## amorphous Ga-Zn oxide (Ga:Zn = 5:1), O atom (of those within 4 Å) whose 1s level changes most at interstitial H (charge -1)
r²SCAN ΔSCF results
remark: not checked against measurements; a learned potential made the glass; some sites include a lasting rearrangement of the glass; most sites probably have a lower form
scatter (1σ) of the core-level O 1s binding-energy shift (over 32 sites): 0.51 eV